{"compound": "NbC gate on 2.15-nm-thick HfO2 and 0.4-nm-thick SiO2 with 3 oxygen-plane and 4 contact-plane vacancies, a capping plane containing 1 Al and 2 Zr, and a second plane containing 2 N", "method": "PBE", "work of separation [J/m²]": 7.88}
{"compound": "SnSe with 10^15.4 sodium dopant atoms per cubic centimetre, synthesized at 700 °C with the anion share set to 0.9", "method": "VASP (PBEsol with hybrid band edges)", "remark": "in holes, at the solubility limit", "log10 of the doping limit per cm³": 20.40}
{"compound": "Si(SeO3)2", "space_group": "Pa-3", "method": "r2SCAN", "theoretical band gap [eV]": 5.06}
{"compound": "delafossite CuRhO2", "system": "point defect H_i", "method": "the study of a defect (r2SCAN, against HSE06's band edges)", "defect's formation energy in mid-gap, under the growth that favours it [eV]": 1.59, "formation energy of interstitial H⁺ at the valence-band top [eV]": 0.94}
{"compound": "AlN: AlN with 1 Sc and 2 H added, and 1 Al removed, in charge state +2, structure b4c6c9", "method": "Our DFT code (PBEsol)", "energy from the start [eV]": -0.15}
{"compound": "GaSe with 10^17.1 cadmium dopant atoms per cubic centimetre, synthesized at 800 °C with the anion share set to 1", "method": "Our DFT code (r2SCAN)", "log10 of the holes per cm³": 16.82, "log10 of the compensating charge per cm³": 13.23, "supersaturation [eV]": -0.183}
{"compound": "defect chalcopyrite zinc thiogallate", "method": "HSE06+D3", "theoretical least direct gap [eV]": 3.68, "density [g/cm³]": 3.92, "energy above competing phases [meV/atom]": -33, "observed": "density = 3.8 g/cm³ (defect chalcopyrite, structure assignment uncertain)"}
{"compound": "PbFCl-type strontium fluorobromide", "method": "HSE06", "theoretical band gap [eV]": 6.42}
{"compound": "CuMgF4", "space_group": "Cmmm", "method": "a learned potential, on slabs that it relaxed and DFT didn't", "mean surface energy of the equilibrium shape, from slabs that a learned potential relaxed and DFT didn't [J/m²]": 0.51, "share of the equilibrium shape on its main form of face, from slabs that a learned potential relaxed and DFT didn't [%]": 50, "flatness of the equilibrium shape, from slabs that a learned potential relaxed and DFT didn't": 1.02, "elongation of the equilibrium shape, from slabs that a learned potential relaxed and DFT didn't": 1.21, "sphericity of the equilibrium shape, from slabs that a learned potential relaxed and DFT didn't": 0.92}
{"compound": "Tl2Ca3O6", "space_group": "C2/m", "method": "r2SCAN", "theoretical band gap [eV]": 1.60}
{"compound": "ThRu6P4", "space_group": "P-6m2", "method": "r2SCAN", "density [g/cm³]": 10.20, "energy above competing phases [meV/atom]": 9, "cohesive energy [eV/atom]": 6.04, "states at Fermi level [per eV per atom]": 0.43}
{"compound": "Br|Ge4Si2|Br at −3% strain with 12×10¹² electrons per cm²", "method": "r2SCAN", "Stark shift of the gap [meV]": 193, "capacitance-equivalent thickness [nm]": 1.66}
{"compound": "Ba3Dy4O9", "space_group": "R3", "method": "r2SCAN", "formation energy [eV/atom]": -3.50}
{"compound": "Cs2NiF6", "space_group": "Fm-3m", "method": "r2SCAN", "magnetic moment [μB/atom]": 0.00}
{"compound": "Hf2N2Po", "space_group": "P-3m1", "method": "r2SCAN+rVV10", "volume [Å³/atom]": 16.8}
{"compound": "ScBeSi", "space_group": "I41md", "system": "(110) surface", "method": "r2SCAN", "surface energy [J/m2]": 1.73}